Calculated properties

At the HSE level, a film with its surfaces parallel to the (11-20) planes of KCuCl$_{2}$ (approximately 10 Å thick, indexed in the ordered unit cell, with Rb on the outermost K sites) shows a computed electronic band gap of 4.71 eV.

According to r²SCAN, Au3Ag7Zn (P3) (remark: doubtful) has an electronic DOS in a window of about ±0.4 eV centered on the Fermi energy of 0.237 states/eV per atom.

According to r²SCAN, Fe$_{4}$Rh$_{5}$Cu (1 0 1) (P4/mmm) (8.8 Å slab) has a net magnetization of 1.90 Bohr magnetons per atom.

At the GGA-PBEsol level, the (010) surface of In3BiSe (P21/m) (8.9 Å film) shows a surface energy of 0.33 J/m².

At the GGA-PBEsol level, the (100) surface of ZrZn2Sb (I-4m2) (4.0 Å film) shows a computed electronic band gap of 0.00 eV.

According to DFT-LDA, orthorhombic perovskite ZnGeO$_{3}$ (0 0 1) (7.5 Å slab) has an electron affinity (EA) of 5.66 eV.

At the optPBE-vdW level, CoCuAl$_{5}$ (11-20) (R3m) (5.6 Å slab) shows a net magnetization of 0.15 Bohr magnetons per atom.

According to GGA-PBEsol, Cd$_{5}$ZnO$_{6}$ (0 1 0) (C2/m) (14.7 Å slab) has a surface energy of 1.24 J/m².

According to HISS, ScCuIn (10-10) (P-62m) (12.7 Å slab) (remark: doubtful: it includes the strain energy of another functional's geometry) has a surface energy of 1.55 J/m².

At the GGA-PBEsol level, BaSrAgBi (F-43m) shows a v$_{L}$ (polycrystal) of 2.954 km s⁻¹, a transverse sound velocity v$_{t}$ of the polycrystalline aggregate of 1.690 km s⁻¹ and a Debye temperature derived from elastic moduli of 173.9 K.

According to HISS, BaIrO$_{3}$ (11-20) (P6$_{3}$mc) (11.4 Å slab) (remark: doubtful) has a workfunction of 5.01 eV.

According to optB88-vdW, WN$_{2}$ (10-11) (P6$_{4}$22) (11.9 Å slab) (remark: doubtful: it includes the strain energy of another functional's geometry) has a surface energy of 1.73 J/m².

According to vdW-DF-cx, Ta$_{3}$Mo$_{2}$Rh (0 1 0) (Cmmm) (13.4 Å slab) (remark: doubtful: it includes the strain energy of another functional's geometry) has a surface energy of 3.67 J/m².

According to r²SCAN, a P dopant on an O site (P$_{\mathrm{O}}$) (site 3 of 3) in Ca$_{2}$Al$_{2}$O$_{5}$ (Ima2) (1 of 20 replaced) has a total spin moment m$_{s}$ of the cell of 1 μ_B and a largest atomic spin magnetic moment of 0.383 μ_B.

At the GGA-PBEsol level, the (001) surface of Zr3NbN3 (Cmcm) (11.5 Å film) shows an electronic DOS in a window of about ±0.2 eV centered on the Fermi energy of 0.536 states/eV per atom.

At the DFT-LDA level, Sr$_{5}$Si$_{2}$Bi (I4/mcm) shows an electronic DOS in a window of about ±0.4 eV centered on the Fermi energy of 0.349 states/eV per atom.

At the HSE06+D3 level, a 2D sheet of ordered MoSe$_{1.5}$Te$_{0.5}$ (C2/m) (2 layers thick) shows a cleaving energy of 0.36 J/m².

According to r²SCAN, a S dopant on a P site (S$_{\mathrm{P}}$) (site 1 of 3) in W$_{2}$P$_{3}$ (C2/m) (1 of 18 replaced) has an electronic DOS in a window of about ±0.4 eV centered on the Fermi energy of 0.333 states/eV per atom.

At the r²SCAN level, a Ga dopant on an Al site (Ga$_{\mathrm{Al}}$) (site 1 of 3) in Pt$_{2}$NiAl$_{3}$ (R3m) (1 of 12 replaced) shows a substitution energy E$_{sub}$ of 0.52 eV.

According to SOGGA, the (11-20) surface of Ca2LaBiO6 (R-3) (9.0 Å film) has an ionisation energy of 5.47 eV.

At the HISS level, Zr6N5 (C2/m) shows a computed electronic band gap of 0.00 eV.

At the TM level, Cs$_{2}$Fe$_{4}$Sb$_{3}$P (Amm2) shows a net magnetization of 0.40 Bohr magnetons per atom.

At the GGA-PBEsol level, a film with its surfaces parallel to the (010) planes of IrGa$_{2}$O$_{6}$ (approximately 10 Å thick, indexed in the ordered unit cell, with S on the outermost O sites) shows a workfunction of 5.98 eV.

According to GGA-PBEsol, La$_{3}$Pt$_{2}$NiZnSn$_{2}$ (Amm2) has a bulk modulus B of 96 GPa.

According to r2SCAN+D3(BJ), InBPSb (P3m1) has an average volume per atom of 21.4 Å³/atom.

At the r²SCAN level, a neutral vacant manganese site in YMn2Ga2C (P4/mmm) (24-atom cell) shows a maximum host-atom displacement of 0.186 Å.

At the DFT-LDA level, a Ni dopant on a Si site (Ni$_{\mathrm{Si}}$) (site 2 of 3) in β′-Mg$_{9}$Si$_{5}$ (1 of 10 replaced) shows an electronic DOS in a window of about ±0.4 eV centered on the Fermi energy of 0.252 states/eV per atom.

According to r2SCAN+rVV10, Ni$_{3}$Au$_{2}$In$_{2}$ (0001) (R-3m) (6.7 Å slab) has a surface energy of 1.52 J/m².

At the DFT-LDA level, S substituting for Cl in CuH3NCl (I213) (1 in 8) shows a computed maximum gap around the Fermi energy of 2.182 eV and a computed HOMO-LUMO gap of 0.000 eV.

At the GGA-PBEsol level, TaNi$_{5}$ (F-43m) shows an electronic DOS in a window of about ±0.4 eV centered on the Fermi energy of 0.930 states/eV per atom.

According to HSE, the (001) surface of UTcC2 (Pnma) (5.5 Å film) has a workfunction of 4.93 eV.

At the HSE level, ZrTiB (Cm) shows an electronic DOS in a window of about ±0.4 eV centered on the Fermi energy of 0.515 states/eV per atom, a modulus of rigidity (Hill average) of 91.00 GPa, an E$_{VRH}$ of 225.9 GPa, a maximum zone-centre vibrational frequency of the computational cell of 722.0 cm^-1, an E$_{mix}$ (ref. Zr$_{2}$B and Ti$_{2}$B, both C2/m) of 62.67 meV/atom and a Voigt-Reuss-Hill Poisson ratio ν$_{VRH}$ of 0.241.